Simulation summary

crystal	case	functional	remark	ε(0/-1) − E_VBM, a-InGaZn4O7 [eV]	E_C − E_t (0/-1, a-InGaZn4O7) [eV]	ε(0/-1) − E_VBM, a-Al2O3 [eV]	E_C − E_t (0/-1, a-Al2O3) [eV]
substitutional zinc (Zn_Al) near the interface in an amorphous Al2O3-on-InGaZn4O7 stack, both layers amorphous	d = 0.9 Å from interface 1 into a-Al2O3, local coordination 4 × O	HSE06	one site in one model; the glass itself may hold the carrier; this method missed its lab check	0.63	1.84	0.53	4.91